First-principles data

## CuRhSnSe4 in Imma, Cd replacing Rh (Cd_Rh), 1 in 4
HSE06 results
calculated maximum bandgap in the neighbourhood of the Fermi energy: 0.684 eV
calculated HOMO-LUMO gap: 0.000 eV

## In3Se2S in C2/m
DD-r2SCANH results
calculated maximum bandgap in the neighbourhood of the Fermi energy: 1.975 eV
calculated HOMO-LUMO gap: 1.975 eV

## RuRh4Al5 in P4/mmm
BEEF-vdW results
remark: doubtful: it includes the strain energy of another functional's geometry
formation energy from the elements: -1.02 eV atom⁻¹

## ScNbB3 in Cmcm, neutral native B interstitial (B_i), 50-atom cell, from the pure elements
PBEsol results
formation energy: 2.37 eV

## ScVAu4 in P4/mmm, Zn replacing Au (Zn_Au) (next to 5 Au, 4 Sc and 1 V), 1 in 16
HSE06 results
remark: doubtful: the cells may be in different spin or electronic states, so their differences needn't come from the stated change
N(E) within ~0.4 eV of E_F: 0.254 states/eV per atom
degree of spin polarisation around E_F: 2.49 %
total magnetization of the cell: 8.1 μ_B

## TiRuSi(010) surface in Pnma, 5.9 Å film
r2SCAN results
work function: 4.57 eV

## ScInGaN3 in C2, neutral Sc on the In site (Sc_In) (site 1 of 2), 36-atom cell, from the pure elements
r2SCAN-L results
remark: doubtful: it includes the strain energy of another functional's geometry
formation energy: -4.35 eV

## FePdPt3 in Cm
r2SCAN results
N(E) within ~0.4 eV of E_F: 0.930 states/eV per atom
degree of spin polarisation around E_F: -34.05 %
VRH shear modulus G: 72.09 GPa
Hill-averaged Young's modulus: 195.8 GPa
maximum local spin moment: 3.499 μ_B
E_mix (ref. FePt4 and FePd4, both I4/m): -12.75 meV/atom

## M'-type gadolinium tantalate, Ir replacing Ta (Ir_Ta), 1 in 4
HSE06 results
ΔE_sub: 9.45 eV

## TiPd2In in P63/mmc
BEEF-vdW results
remark: doubtful: it includes the strain energy of another functional's geometry
formation energy from the elements: -0.43 eV atom⁻¹

## ScTiAg4 in P4/mmm
PBEsol results
net magnetization: 0.09 μB/atom

## wadsleyite (Mg2SiO4) in Imma, Fe substituting for Mg (site 2 of 3), 1 in 16
DD-RSH-CAM results
calculated maximum bandgap in the neighbourhood of the Fermi energy: 7.016 eV
calculated HOMO-LUMO gap: 7.016 eV
total magnetization of the cell: 4 μ_B
maximum local spin moment: 3.766 μ_B
observed: undoped Mg2SiO4 (forsterite, Pnma): band gap 8.7 eV (300 K, normal-incidence specular reflectance)